DFT results

crystal  case  functional  remark  result
a-SiO₂/a-InGaZnO₄ stack  O atom (bonded to 1 Si at 1.65 Å and 2 In at 2.17 to 2.18 Å; 3.1 Å from the defect's centre; 0.1 Å into the amorphous InGaZnO4 from the interface) at an O vacancy with added N (charge +4; spin moment 1 μB; 0.4 Å into the amorphous SiO2 from the interface) in a stack  r²SCAN ΔSCF on HSE06 geometries  atoms' shifts narrowly missed their lab check; one small model of the interface; the mean of any spin-split line; includes a wider rearrangement of the stack; atoms move off their sites; the passivant doesn't stay bonded at the defect  change in the same atom's O 1s binding energy on introducing the defect 1.90 eV
gaseous RuBr2  name: ruthenium dibromide  ωB97X-D3(BJ)  -  harmonic wave number ν̃ of vibration 1 of 4 in order of increasing energy 44 cm-1; harmonic wave number ν̃ of vibration 2 of 4 in order of increasing energy 45 cm-1; harmonic wave number ν̃ of vibration 3 of 4 in order of increasing energy 226 cm-1; harmonic wave number ν̃ of vibration 4 of 4 in order of increasing energy 335 cm-1
interstitial H near the interface of amorphous HfO2 on amorphous SiO2  0.8 Å into the amorphous SiO2 from interface 1, bonded to 1 O at charge +1, bonded to 1 Hf at charge -1  DFT-r2SCAN  one site in one model; a metastable level in HSE06; the H stays a proton, with its electrons on the stack's own atoms; not converged with the cell's size; the same calculation in HSE06 missed its lab check  (+1/0) charge transition level above the VBM of amorphous HfO₂ 4.09 eV
amorphous Ta₂O₅ with 4.7 OH/nm²  reaction [C4H9S]* + MoCl5 → Cl* + [C4H9S]MoCl4 at a full inhibitor layer of butanethiol (bound by BuSH + OH* → C4H9S* + H2O; 3.1 per nm²), 1.27 nm² surface unit cell  r²SCAN+rVV10  not checked against measurements; a higher saddle may lie on the way; from a constrained structure, not a true saddle; one patch of a glass that a learned potential made; other bonds change too; the products lie above the transition state; the slab has a lower form  transition-state level, with the zero of energy at the separated reactants -1.20 eV
gas-phase ion-pair formation e⁻ + dmae → (CH3)2NCH2CH2⁺ (rearranged) + O⁻ + e⁻  parent molecule: 2-dimethylaminoethoxyl radical  CCSD(T)//ωB97X-D3(BJ)  not checked against measurements  thermochemical threshold at 0 K 7.20 eV
amorphous InGaZnO4  Ga atom (with a share of the trapped electrons; neighbours O at 1.89, 1.96 and 1.96 Å; nearest metal Ga at 2.51 Å; 1.84 Å from the defect) at an O vacancy (charge 0; the missing O was bonded to 1 In and 2 Ga; nearest metals Ga at 1.6 Å, Ga at 1.8 Å, In at 2.3 Å, Zn at 2.9 Å and Zn at 3.0 Å)  DFT-r2SCAN  not checked against measurements; a learned potential made the glass; with the core hole its sign may differ  initial-state Ga 1s binding energy relative to the average for gallium in the defect-free film 0.21 eV; Ga 1s binding energy shift without final-state effects, relative to the same atom in the absence of the defect -0.01 eV
aqueous oxidation of the Ge-Si bond of GeH-Si at a corner of a ten-atom cage cut from silicon and capped with H, as on a (111) face, with Si elsewhere (a cluster model of SiGe) by H2O2  3 additional explicit water molecules, 1 M etchant, stepwise oxidation  ωB97M-V/SMD//B3LYP-D4  this method missed its lab check; in ωB97M-V/SMD it lies below a neighboring minimum, so is no barrier from that side  G_rel of the 1st TS (Si–O formation with 2-fold H transfer, 25 °C, separated reactants as reference) 94.0 kJ/mol
wurtzite GaN  N-site vacancy, charge +2, spin 1/2, about C3v symmetry, nucleus: Ga with 4 N at 1.93 to 2.00 Å, 5.3 Å from the atom with the most spin, mean of 3 alike  DFT-HSE06  this charge is never the stable one; rough, as it's sensitive to the k-mesh; the isotropic part lacks core polarization  ⁶⁹Ga principal hyperfine coupling constant (smallest in magnitude) 16.5 MHz; intermediate-magnitude principal value of the ⁶⁹Ga hyperfine tensor 16.6 MHz; ⁶⁹Ga A-tensor eigenvalue of largest magnitude 20.1 MHz